Ba₈Bi₅Se [I4̄, no. 82] was studied in N12, where its D(E) averaged from about 0.4 eV below to about 0.4 eV above E_F equals 0.671 states/eV per atom.

Zn replacing Li (ZnLi) (site 2 of 3) in Li₃NbO₄ [P2/c, no. 13] (site fraction 1/12) was studied in HSE06 hybrid DFT, where its energy of substitution equals 3.27 eV.

The (100) face of BIr [Cmcm, no. 63] (6.0 Å thick layer) was studied in r2SCAN meta-GGA, where its computed band gap equals 0.00 eV.

The (100) face of FeNiPt₂ [I4̄m2, no. 119] (9.3 Å thick layer) was studied in r²SCAN+rVV10, where its WF equals 4.99 eV.

Ge replacing Sb (GeSb) in P₂SbSr₄ [I4̄2d, no. 122] (site fraction 1/4) was studied in MS1 (remark: doubtful: it includes the strain energy of another functional's geometry), where its energy of substitution equals 1.51 eV.

A (100)-oriented slab of MoTaV (thickness t ≈ 8 Å (ordered-cell indices), Cr substitution at the outermost V sites) was studied in DFT (PBEsol), where its WF equals 3.83 eV.

AgAsBiCuSr₂ [Cm, no. 8] was studied in PET-OMat-S (machine-learned potential), where its volume per atom equals 26.9 Å³ per atom.

Rh replacing Ti (RhTi) in antiferrodistortive O₃SrTi (site fraction 1/8) was studied in r2SCAN meta-GGA (remark: doubtful), where its total spin magnetic moment of the cell equals 1.001 μB.

A neutral missing W atom (VW) (site 1 of 3) in NbS₃Se₅W₃ [Cm, no. 8] (24-atom host supercell, chemical potentials taken from the elemental phases) was studied in PET-MAD-S 1.6 (machine-learned potential) (remark: doubtful: it includes the strain energy of another functional's geometry), where its E_form equals 4.82 eV.

Within SevenNet-0 (machine-learned potential), CaO₃Si-walstromite is found to have a ΔE_f of -3.05 eV/atom. Experiment gives CaO3Si (P-1) a formation enthalpy of -1635 kJ/mol (triclinic).

Within SG4, BiSbSc₂ [P6₃/mmc, no. 194] is found to have a ΔE_f of -0.85 eV/atom.

Neutral Cu on the U site (CuU) in AuCu₄U [F4̄3m, no. 216] (supercell of 24 atoms) was studied in DFT (PBEsol) (remark: not the ground state), where its average outward movement of the atoms coordinating the defect site equals -0.052 Å and its largest atomic shift in the host crystal equals 0.061 Å.

Ir substituting for In in zinc-blende InP [F-43m] (1 in 16) was studied in r2SCAN meta-GGA, where its energy of substitution equals 1.89 eV.

Mg replacing Al (MgAl) (site 4 of 4) in Al₄AsGa₄Sb₇ [Cm, no. 8] (site fraction 1/12) was studied in DFT (PBEsol), where its energy of substitution equals 0.19 eV.

Within mBEEF, a neutral C interstitial in BaIr [P63/mmc] (32-atom cell, Ba-rich) (remark: doubtful: it includes the strain energy of another functional's geometry) is found to have an E_form of 0.92 eV.

Within DFT (PBEsol), the (101) face of AlRu₅Ti₄ [P4/mmm, no. 123] (6.0 Å thick layer) is found to have a WF of 3.71 eV.

The (112̄0) face of Al₃InP₃Sb [R3m, no. 160] (4.1 Å thick layer) was studied in r²SCAN+D3(BJ) (remark: doubtful: it includes the strain energy of another functional's geometry), where its E_surf equals 0.72 J m⁻².

Within r²SCAN+D3(BJ), BrCl₂Lu [C2/m, no. 12] is found to have an average distance between Lu and its 6 nearest neighbours of 2.640 Å.

Within HSE12, Pd₃Ti [I4/mmm, no. 139] is found to have a D(E) averaged from about 0.4 eV below to about 0.4 eV above E_F of 0.287 states/eV per atom.

Within DFT-LDA, the (111) face of L12 Pd₃Y [Pm3̄m, no. 221] (11.7 Å thick layer) is found to have a WF of 4.48 eV.

Neutral B in an interstitial position (Bᵢ) in Mo₃Ta₃W₂ [R3̄m, no. 166] (32-atom host supercell, chemical potentials taken from the elemental phases) was studied in DFT (PBEsol), where its E_form equals 1.41 eV.

Within MACE-MPA-0 (machine-learned potential), Pb substituting for Y in YAlO3 [Pnma] (1 in 8) is found to have an energy of substitution of 7.24 eV.

Within SevenNet-0 (machine-learned potential), C₂NTaZr₂ [P3m1, no. 156] is found to have a volume per atom of 12.3 Å³ per atom.

The (010) face of Mn₂O₇Ta₂ [C2/m, no. 12] (8.9 Å thick layer) was studied in HSE06 hybrid DFT (remark: not the ground state), where its magnetic moment equals 0.91 μ_B/atom.